DFT results

According to RPBE on r²SCAN geometries, Nb in solid solution in trigonal W$_{2}$C (No. 162) (rich limits set by the pure elements or spontaneous vacancies, ignoring other compounds) (remark: the same calculation in r2SCAN missed its lab check) has an equilibrium activation energy for diffusion by the W vacancy mechanism, relative to its most stable site (W-rich limit) of 4.37 eV and an equilibrium activation energy for diffusion by the W vacancy mechanism, relative to its most stable site (C-rich limit) of 4.32 eV.
At the PBEsol on r²SCAN geometries level, Re in solid solution in hexagonal WC (No. 187) (rich limits set by the pure elements or spontaneous vacancies, ignoring other compounds) (remark: the same calculation in r2SCAN missed its lab check) shows an equilibrium activation energy for diffusion by the W vacancy mechanism, relative to its most stable site (W-rich limit) of 10.84 eV and an equilibrium activation energy for diffusion by the W vacancy mechanism, relative to its most stable site (C-rich limit) of 10.35 eV.